First-principles data

Task: estimate the r2SCAN meta-GGA result for Sr2Ir4GaSi3 (strontium iridium gallium silicide) (P-4m2).
Answer: energy above hull 53 meV/atom

Q: What does r²SCAN with HSE06 band edges give for a Nb_W center in Fr2ZrW3O12 (francium zirconium tungsten oxide) (C2) (2b site (0, 0.48, 0.5), under growth conditions most favorable to the defect)?
A: The formation energy with Fermi level in mid gap is 0.65 eV.

Task: estimate the r2SCAN meta-GGA result for NdVGe3 (neodymium vanadium germanide) (P63/mmc).
Answer: Curie Weiss temperature without 4f moments -339 K and slowest magnon speed 110 km/s

Task: estimate the r2SCAN meta-GGA result for intermetallic Ti2IrAu2 (Cmmm).
Answer: field gradient Vzz (Ir) -2.03 ×10²¹ V/m² and field gradient's asymmetry (Ir) 0.12

Task: estimate the r2SCAN meta-GGA result for BaAlF6 (barium aluminum fluoride) (R-3m).
Answer: width of hyperbolic range 0.18 eV

Task: estimate the r2SCAN meta-GGA result for intermetallic SrCu2Ga2 (P4/nmm).
Answer: shear modulus 23.6 GPa, Young's modulus 63.5 GPa, Poisson ratio 0.35 and universal anisotropy index 1.0

Task: estimate the r2SCAN meta-GGA result for Ca2Cu3AuSn4 (P-4m2).
Answer: quadrupole coupling size (Au) 41.4 MHz and highest NQR line (Au) 20.7 MHz

Q: What does r²SCAN with HSE06 band edges give for a La_Ba center in Ba2(BO3)Br (P-3m1) (Wyckoff 2d, x = 1/3, y = 2/3, z = 0.07, chemical potentials most favourable to this defect) (remark: further charges may be stable)?
A: The formation energy with Fermi level in mid gap is -0.44 eV.

Q: What does r²SCAN + spin-orbit coupling give for In2HfS3 (indium hafnium sulfide) (P21/m) (remark: The undoped crystal's own electrons and holes change the coefficient by 10 μV/K or more up to 10¹⁹ per cm³ at 300 K, up to 10²⁰ at 600 K and up to 10²⁰ at 900 K, and the second set's often at heavier doping and lower temperature too. Those values, of which some even have their sign reversed, hang on the gap, and on giving electrons and holes the same relaxation time. r2SCAN usually makes a gap too narrow. HSE06 gives these bands a gap of 0.11 eV)?
A: The undoped Seebeck coefficient (300 K) is -3 μV/K.

Task: estimate the r²SCAN+rVV10 shifted to the HSE06 gap result for Rb2CuBr7 (rubidium copper bromide) (I4/mmm).
Answer: direct absorption at 589 nm 30 per μm

Q: What does r²SCAN + spin-orbit coupling give for intermetallic Zr3Fe2 (P4/mmm)?
A: The magnetic anisotropy constant is 0.086 MJ/m³ and the magnetic anisotropy energy is 0.024 meV per magnetic atom.

Task: estimate the HSE06 hybrid DFT result for a V_Be center in Be2SnSiAs4 (I-4) (direct coordinates 0 0.5 0.25, Wyckoff symbol 2c) (remark: further charges may be stable).
Answer: transition level above valence band (+2/0) 0.07 eV, transition level below conduction band (+2/0) 1.24 eV, transition level above valence band (0/-1) 0.29 eV, transition level below conduction band (0/-1) 1.03 eV, transition level above valence band (-1/-2) 0.47 eV and transition level below conduction band (-1/-2) 0.84 eV

Task: estimate the r²SCAN+rVV10 result for Hg3OsF6 (C2/m).
Answer: field gradient Vzz (Os) -3.11 ×10²¹ V/m², field gradient's asymmetry (Os) 0.08, quadrupole coupling size (Os) 64.7 MHz and highest NQR line (Os) 32.4 MHz

Q: What does r2SCAN meta-GGA give for Sc2HfIr3Ge3 (scandium hafnium iridium germanide) (Amm2)?
A: The quadrupole coupling size (Hf) is 410 MHz and the highest NQR line (Hf) is 87.9 MHz.

Q: What does r²SCAN + spin-orbit coupling give for mobile holes (h⁺) in Sr3CaHf4O12 (strontium calcium hafnium oxide) (Pm)?
A: The highest power factor over relaxation time (900 K) is 40 ×10¹⁰ W/(m K² s).

Task: estimate the r2SCAN meta-GGA result for recoil-free γ-ray resonance absorption by iridium-193 in intermetallic ScIrIn2 (Cmcm).
Answer: quadrupole splitting (Ir) -2.26 mm/s, field gradient Vzz (Ir) -13.3 ×10²¹ V/m² and field gradient's asymmetry (Ir) 0.82

Task: estimate the r²SCAN with HSE06 band edges result for the interface between Pt7Cu and AlGaAs2(001) (remark: this method failed its lab check).
Answer: electron barrier 0.99 eV and hole barrier 0.75 eV

Task: estimate the r2SCAN meta-GGA result for intermetallic Mg6IrPd2 (P-3m1).
Answer: field gradient Vzz (Ir) 1.82 ×10²¹ V/m², field gradient's asymmetry (Ir) 0.00, quadrupole coupling size (Ir) 35.9 MHz and highest NQR line (Ir) 18.0 MHz

Q: What does r²SCAN+rVV10 give for the Bi(01-12)/monolayer SnS2 contact?
A: The spacing is 3.209 Å and the change of vacuum level on adding the sheet is 1.055 eV.

Q: What does r²SCAN + spin-orbit coupling give for Y2Fe3Ir2B4 (yttrium iron iridium boride) (Fmmm)?
A: The orbital moments (spins along c, Y) is -0.010 μB and the orbital moments (spins along b, Y) is -0.008 μB.

Q: What does r2SCAN meta-GGA give for intermetallic SrIrAl6 (P4/mmm)?
A: The field gradient Vzz (Ir) is 8.60 ×10²¹ V/m² and the field gradient's asymmetry (Ir) is 0.00.

Task: estimate the HSE06 + spin-orbit coupling result for n-type conduction in Al4SiC4 (P63mc).
Answer: Seebeck coefficient at 300 K (doping 1e+18 per cm³) -456 μV/K, Seebeck coefficient at 300 K (doping 1e+19 per cm³) -262 μV/K, Seebeck coefficient at 300 K (doping 1e+20 per cm³) -100 μV/K and Seebeck coefficient at 300 K (doping 1e+21 per cm³) -25 μV/K

Q: What does r2SCAN meta-GGA give for recoil-free γ-ray resonance absorption by osmium-189 in K3OsH7 (potassium osmium hydride) (Fmm2)?
A: The quadrupole coupling (Os) is -9.99 mm/s, the field gradient Vzz (Os) is -14.0 ×10²¹ V/m² and the field gradient's asymmetry (Os) is 0.11.

Q: What does r²SCAN with HSE06 band edges give for a Hf_Li center in LiNbO3-type lithium metatantalate (growth conditions most conducive to defect formation) (remark: further charges may be stable)?
A: The formation energy with Fermi level in mid gap is -3.66 eV.